Computed values

Al,H-codoped monoclinic HfO2 (P21/c) with Al on 6.25% of cation sites and H on 3.12% of anion sites, unstressed, disorder represented by a single Hf30Al2O62H2 quasirandom cell by DFT (PBEsol) => average clamped static dielectric constant 17.9, lowest principal static dielectric constant at constant strain 14.9, intermediate principal clamped static permittivity ε^S 18.3, largest eigenvalue of the static dielectric tensor at fixed strain 20.4